Calculated properties

PET-OMat-S (machine-learned potential) run on Ti3Rh2Pt2 in C2/m finished: incompressibility = 187 GPa
SevenNet-0+D3(BJ) (machine-learned potential) run on Sn2PtS6 in C2/m finished: incompressibility = 34 GPa
PBEsol run on TiNbSi4 in C2/m finished: incompressibility = 153 GPa
MACE-MPA-0 (machine-learned potential) run on Ca2Co4Ge3P in P4mm finished: incompressibility = 104 GPa
HSE06 run on CsAuO in I4/mmm finished: incompressibility = 24 GPa
MACE-MPA-0 (machine-learned potential) run on LaIrAl2 in Cmcm finished: incompressibility = 76 GPa
r2SCAN run on K5LiSbAs in R3m finished: incompressibility = 15 GPa
Stillinger-Weber (force field) run on Cd2Hg2ZnSe3S2 in Cm finished: incompressibility = 61 GPa
PET-OMat-S (machine-learned potential) run on Cr4AgZnTe5Se3 in Cm finished: incompressibility = 56 GPa
r2SCAN run on Na2ZnSnS4 in I-42m finished: incompressibility = 42 GPa
r2SCAN run on Rh8Ni6SnGe in Cmmm (remark: doubtful) finished: incompressibility = 220 GPa
MACE-MPA-0 (machine-learned potential) run on ZrSi2O6 in C2/c finished: incompressibility = 89 GPa
r2SCAN run on Co2WSiGe in Cmcm finished: incompressibility = 227 GPa
PBEsol run on ZrNbN in P4/nmm finished: incompressibility = 215 GPa
PET-OMat-S+D3(BJ) (machine-learned potential) run on Mg2PbMnO6 in R3 finished: incompressibility = 149 GPa
PET-OMat-S (machine-learned potential) run on Hg2Mo2NiIr3 in I4mm finished: incompressibility = 190 GPa
PBEsol run on Ti2CO in P4/mmm finished: incompressibility = 261 GPa
PET-OMat-S+D3(BJ) (machine-learned potential) run on P8Se11S in P1 (remark: doubtful: it relaxed to a cell whose proportions differ from the given one's by over 8%) finished: incompressibility = 19 GPa
PBEsol run on MgMnBi2S4Br2 in C2/m (remark: not the ground state) finished: incompressibility = 46 GPa
EAM (force field) run on Pd8Ag5Au in C2/m finished: incompressibility = 159 GPa
PBEsol run on Ti5RhPd4 in P4/mmm finished: incompressibility = 180 GPa
r2SCAN run on Ca2Nb4Ir3Pt in Amm2 finished: incompressibility = 150 GPa
PBEsol run on Cs2K2Mg4SbAs3 in I4mm finished: incompressibility = 22 GPa
PBEsol run on V4InC2Sb in P-6m2 finished: incompressibility = 146 GPa
PET-OMat-S (machine-learned potential) run on RuNi5 in Pmmn finished: incompressibility = 190 GPa
HSE06 run on CaMg2Hg3O6 in C2/m finished: incompressibility = 90 GPa
PBEsol run on Hf2RhAl3 in R-3m finished: incompressibility = 150 GPa
r2SCAN run on Hf4Ir3RhAs4 in P-43m finished: incompressibility = 174 GPa
r2SCAN run on Nb2Pt2Ag3Pd5 in Cm finished: incompressibility = 179 GPa
MACE-MPA-0 (machine-learned potential) run on Mg3Rh3In in R-3m finished: incompressibility = 92 GPa
PBEsol run on V4Ru3Co in P4/mmm finished: incompressibility = 261 GPa
PET-OMat-S+D3(BJ) (machine-learned potential) run on InSbTe2S in Cm finished: incompressibility = 34 GPa